Ni₂PdSe₄ [P1̄] / DFT (r2SCAN) / V_zz(Ni): -5.40 ×10²¹ V/m² / EFG asymmetry parameter η at the Ni site: 0.56 / Ni quadrupolar coupling magnitude: 21.1 MHz / highest ν_NQR(Ni): 11.1 MHz
La2Cu3Zn6 [P-62m] / DFT (r2SCAN) / avg. Bader charge (La): 1.47 e / avg. Bader charge (Cu): -0.63 e / avg. Bader charge (Zn): -0.17 e
Ti₂Se [C2/m] / DFT (r2SCAN) / d_NN(Ti–Se): 2.57 Å
YIn2SnSe4 [P2/m] / r2SCAN+rVV10 / plasma energy: 2.50 eV / RMS Fermi velocity: 4.59 ×10⁵ m/s / product of electrical resistivity ρ and carrier mean free path λ: 39.7 ×10⁻¹⁶ Ω m² / lowest Drude plasma frequency: 1.35 eV / ħω_p (max): 3.01 eV / product of bulk resistivity and mean free path (ρ_0λ) along the optimal axis: 28.8 ×10⁻¹⁶ Ω m²